DFT results

compound & symmetry & system & theory & remark & result \\
\hline
single Rh atom adsorbed at a close-packed step of Cu(100) & - & - & DFT (PBEsol) & the same calculation in r2SCAN+rVV10 missed its lab check on metal adatoms; the adatom is metastable, as it's lower once it enters or rearranges the surface & adsorption energy at the step foot, relative to the free atom (negative = bound) -5.474 eV \\
neutral B atom interacting with a neutral Pb atom in vacuum & - & lowest-energy electronic solution found, vs. two non-interacting atoms & scalar-relativistic CCSD(T) & not checked against measurements & pair potential V(r) at r = 0.3 Å 2681.1 eV; pair potential V(r) at r = 0.35 Å 1826.2 eV; pair potential V(r) at r = 0.4 Å 1284.2 eV; pair potential V(r) at r = 0.45 Å 932.2 eV; pair potential V(r) at r = 0.5 Å 694.4 eV; pair potential V(r) at r = 0.6 Å 400.0 eV \\
hydroxylated (-111) surface of monoclinic HfO$_{2}$ with 2.3 terminal OH/nm² and 2.3 bridging OH/nm² & - & band of the bend of OH bonded to two Hf (mixed with the Hf-O stretch of OH bonded to two Hf; the 4th highest in wavenumber of 5 such; one mode per cell) at the reacting site before the step O-H* + O-HfCl3* → (O)2HfCl2* + HCl (earlier: HfCl4 binds at O-H and loses Cl as HCl), cell area 1.3 nm² & DFT (PBEsol) & not checked against measurements; less sure, as it couples to atoms that were held & per-cell infrared absorption intensity for light polarized normal to the surface 0.4 km/mol \\
beta-silicon nitride & - & phosphorus–boron defect pair (P$_{\mathrm{Si}}$–B$_{\mathrm{Si}}$), charge +1, spin 1/2, about C1 symmetry, nucleus: Si with 4 N at 1.72 to 1.77 Å, 3.25 Å from the atom with the most spin & r²SCAN on HSE06 geometries & - & ∫(ρ↑ − ρ↓) dV over the atom's Voronoi cell 0.000 electrons \\
CHCHCHCCH/NiSi(010) (Ni/Si-terminated, axis convention b < a < c) & - & - & r²SCAN+rVV10//rev-vdW-DF2 & the same calculation in rev-vdW-DF2 missed its lab check & reaction energy of formation from gaseous CH$_{4}$ and gaseous H$_{2}$ 5.57 eV \\
TaNiGe & #62 & r2SCAN-optimized geometry with lattice parameters b < a < c & HSE06 + Boltzmann transport with a constant relaxation time & the same calculation in r2SCAN missed its lab check on Hall coefficients for a constant mean free path; a component's sign depends on the scattering that is assumed & weak-field ordinary Hall coefficient at 295 K with the magnetic field along the a axis 2.22 ×10⁻¹⁰ m³/C; normal Hall coefficient at 295 K (low field along b, negative for n-type conduction) 3.01 ×10⁻¹⁰ m³/C; low-field ordinary Hall coefficient R$_{H}$ at 295 K for B ∥ c 1.06 ×10⁻¹⁰ m³/C; direction-averaged ordinary low-field Hall coefficient R$_{H}$ at 295 K (negative for electrons) 2.10 ×10⁻¹⁰ m³/C \\
WRh$_{3}$ & #194 & r2SCAN-relaxed structure & LAK + Boltzmann transport with a constant mean free path & the same calculation in r2SCAN missed its lab check & weak-field ordinary Hall coefficient at 295 K with the magnetic field along the a axis 0.819 ×10⁻¹⁰ m³/C; low-field ordinary Hall coefficient R$_{H}$ at 295 K for B ∥ c 2.62 ×10⁻¹⁰ m³/C; direction-averaged ordinary low-field Hall coefficient R$_{H}$ at 295 K (negative for electrons) 1.42 ×10⁻¹⁰ m³/C \\
amorphous InGaZnO4 of low density (5.53 g/cm³) & - & O atom (bonded to 3 In at 2.03 to 2.18 Å), defect-free, quenched sample 5 & r²SCAN with semicore states & such values missed their lab check; a learned potential made the glass & C_Q (e²qQ/h) of ¹⁷O 4.05 MHz \\
reaction TiCp2* → Ti(Cp)* + (Cp)* on Si-terminated C54-TiSi2(111) & - & - & harmonic transition-state theory on rev-vdW-DF2 & this method missed its lab check on barriers; DFT didn't follow the whole path & log10 of the forward rate coefficient in s⁻¹ at 200 °C 4.1; log10 of the forward rate coefficient in s⁻¹ at 300 °C 5.6; log10 of the forward rate coefficient in s⁻¹ at 400 °C 6.6 \\
reaction AlH(Me-amd)* → Al(Me-amd)* + H* on Al/Ir-terminated IrAl(110) & - & Me-amd: N,N'-dimethylacetamidinate & optB88-vdW//rev-vdW-DF2 & this method puts whole depositions too far uphill; a bond is so stretched that an adsorbate may be little more than its pieces & ΔE$_{rxn}$ (species adsorbed separately) -0.04 eV \\
NaSi6 & Cmcm & r2SCAN structure, axes a < b < c & HSE06 + Boltzmann transport with a constant relaxation time & the same calculation in r2SCAN missed its lab check on Hall coefficients for a constant mean free path; so anisotropic that a polycrystal's value can lie far from the mean & weak-field ordinary Hall coefficient at 295 K with the magnetic field along the a axis -13.7 ×10⁻¹⁰ m³/C; normal Hall coefficient at 295 K (low field along b, negative for n-type conduction) -3.31 ×10⁻¹⁰ m³/C; low-field ordinary Hall coefficient R$_{H}$ at 295 K for B ∥ c -1.78 ×10⁻¹⁰ m³/C; direction-averaged ordinary low-field Hall coefficient R$_{H}$ at 295 K (negative for electrons) -6.27 ×10⁻¹⁰ m³/C \\
a-In–Ga–Zn–O with cation ratio In:Ga:Zn = 5:1:3 & - & O atom (bonded to 3 In and 1 Zn; 2.61 Å from the defect) at an O vacancy (charge +2; the missing O was bonded to 3 In and 1 Ga; nearest metals In at 2.3 Å, In at 2.3 Å, Ga at 2.5 Å, In at 2.6 Å and In at 3.4 Å) & DFT (r2SCAN) & not checked against measurements; a learned potential made the glass; without the cell's charged background, about 0.2 eV higher per unit of positive charge; with the core hole its sign may differ & initial-state O 1s core-level shift (CLS) from the mean O binding energy in the defect-free film 0.27 eV; O 1s binding energy shift without final-state effects, relative to the same atom in the absence of the defect 0.43 eV \\